{"compound": "m-zirconium oxide", "system": "Se_O, charge +3, spin 1/2, on the O site with 3 Zr at a mean 2.09 Å, about C1 symmetry, nucleus: O with 1 Se at 2.04 Å and 3 Zr at 2.15 to 2.35 Å, 2.04 Å from the atom with the most spin", "method": "HSE06", "remark": "this charge is never the stable one", "p-projected spin magnetization within the atom's PAW sphere [electrons]": 0.089}
{"compound": "alpha-gallium(III) nitride", "system": "nearest-neighbor Cd_Ga–Mg_Ga pair, charge -1, spin 1/2, about Cs symmetry, nucleus: N with 2 Ga at 1.91 Å, 1 Mg at 2.05 Å and 1 Cd at 2.25 Å, with the most spin", "method": "HSE06", "p-projected spin magnetization within the atom's PAW sphere [electrons]": 0.430}
{"compound": "m-hafnium dioxide", "system": "nearest-neighbor C_O–Ca_Hf pair, charge 0, spin 1, on the O site with 3 Hf at a mean 2.08 Å, about C1 symmetry, nucleus: O with 1 C at 1.33 Å, 2 Hf at 2.11 to 2.80 Å and 1 Ca at 2.25 Å, 1.33 Å from the atom with the most spin", "method": "HSE06", "p-projected spin magnetization within the atom's PAW sphere [electrons]": 0.195}
{"compound": "alpha-Al2O3", "space_group": "R-3c", "system": "Cl on O's site next to F on O's site, charge -1, spin 1/2, about C1 symmetry, nucleus: O with 4 Al at 1.83 to 2.14 Å, 3.34 Å from the atom with the most spin", "method": "HSE06", "remark": "this charge is never the stable one", "p-projected spin magnetization within the atom's PAW sphere [electrons]": 0.017}
{"compound": "HfZrO4", "space_group": "Pc", "system": "C on O's site next to Sc on Hf's site, polar orthorhombic phase, Hf and Zr in alternate (001) planes, charge +2, spin 1/2, on the O site with 1 Hf and 2 Zr at a mean 2.11 Å, about C1 symmetry, nucleus: O with 1 C at 1.41 Å, 2 Zr at 2.19 to 2.35 Å and 1 Hf at 2.25 Å, 1.41 Å from the atom with the most spin", "method": "HSE06", "p-projected spin magnetization within the atom's PAW sphere [electrons]": 0.038}
{"compound": "HfSiO4 (hafnium orthosilicate)", "space_group": "I41/amd, tetragonal", "system": "nearest-neighbor Al_Si–Y_Hf pair, charge -1, spin 1/2, about Cs symmetry, nucleus: O with 1 Al at 1.79 Å, 1 Hf at 2.26 Å and 1 Y at 2.28 Å, with the most spin", "method": "HSE06", "p-projected spin magnetization within the atom's PAW sphere [electrons]": 0.679}
{"compound": "wurtzite zinc(II) oxide", "space_group": "P63mc, hexagonal", "system": "nearest-neighbor Ag_Zn–V_Zn pair, charge -2, spin 1/2, about Cs symmetry, nucleus: O with 3 Zn at 1.92 to 1.97 Å and 1 Ag at 2.07 Å, 2.07 Å from the atom with the most spin", "method": "HSE06", "p-projected spin magnetization within the atom's PAW sphere [electrons]": 0.061}
{"compound": "rutile germanium oxide", "space_group": "P42/mnm, tetragonal", "system": "nearest-neighbor As_Ge–H_i pair, charge +1, spin 1/2, about C1 symmetry, nucleus: O with 1 H at 0.99 Å, 2 Ge at 1.95 to 1.98 Å and 1 As at 2.21 Å, 2.21 Å from the atom with the most spin", "method": "HSE06", "remark": "this charge is never the stable one", "p-projected spin magnetization within the atom's PAW sphere [electrons]": 0.071}
{"compound": "InGaZnO4 (indium gallium zinc oxide)", "space_group": "P2/m, monoclinic", "system": "nearest-neighbor Hf_In–Li_Zn pair, Ga and Zn ordered in rows, charge +1, spin 1/2, on the In site with 6 O at a mean 2.19 Å, about C1 symmetry, nucleus: O with 2 Ga at 1.91 to 2.11 Å and 2 Zn at 1.98 to 2.02 Å, 2.67 Å from the atom with the most spin", "method": "HSE06", "p-projected spin magnetization within the atom's PAW sphere [electrons]": 0.042}
{"compound": "beta-gallia", "space_group": "C2/m, monoclinic", "system": "nearest-neighbor Ca_Ga–V_O pair, charge +3, spin 1, on the Ga site with 4 O at a mean 1.84 Å and the O site with 3 Ga at a mean 1.91 Å, about C1 symmetry, nucleus: O with 2 Ga at 1.91 to 2.07 Å and 1 Ca at 2.37 Å, with the most spin, mean of 2 alike", "method": "HSE06", "p-projected spin magnetization within the atom's PAW sphere [electrons]": 0.676}
{"compound": "rutile (titania)", "system": "nearest-neighbor Al_Ti–Ga_Ti pair, charge -1, spin 1/2, about C1 symmetry, nucleus: Ti with 6 O at 1.82 to 2.19 Å, 2.19 Å from the atom with the most spin", "method": "HSE06", "remark": "this charge is never the stable one", "p-projected spin magnetization within the atom's PAW sphere [electrons]": -0.002, "Nd↑ − Nd↓ in the atom's PAW sphere [electrons]": -0.015}
{"compound": "2H-aluminium nitride", "system": "nearest-neighbor C_N–Ti_Al pair, charge -1, spin 1/2, about Cs symmetry, nucleus: N with 3 Al at 1.85 to 1.86 Å and 1 Ti at 2.10 Å, 2.1 Å from the atom with the most spin", "method": "HSE06", "p-projected spin magnetization within the atom's PAW sphere [electrons]": 0.004}